Calculated properties

## 4H-silicon carbide, Ni interstitial defect (Ni(i)), 4H polytype, charge +1, spin 1/2, about Cs symmetry, nucleus: Ni with 4 C at 1.90 to 2.07 Å and 6 Si at 2.22 to 2.37 Å, part of the defect and with the most spin
r2SCAN on HSE06 geometries results
remark: not checked against measurements
eQV_zz/h for ⁶¹Ni: -32.5 MHz

## wurtzite gallium nitride, Ga-site Ni (Ni(Ga)), charge -1, spin 1, about C1 symmetry, nucleus: Ni with 4 N at 2.01 to 2.03 Å, part of the defect and with the most spin
HSE06 results
remark: not checked against measurements
eQV_zz/h for ⁶¹Ni: -34.4 MHz
η: 0.64